DFT (r2SCAN) predicts that Ga on Al's site next to Mg on Al's site in wurtzite AlN in P63mc (charge -1) (remark: such values missed their lab check, which had only other elements) has an Al 2p ΔBE (initial state, defective minus perfect crystal, 4-atom average at 2.7 Å from the defect center) of -0.65 eV, an initial-state Al 2p core-level binding energy shift relative to the pristine crystal for an atom 3.8 Å from the defect center of -0.55 eV and an Al 2p ΔBE (initial state, defective minus perfect crystal, 2-atom average at 4.4 Å from the defect center) of -0.56 eV.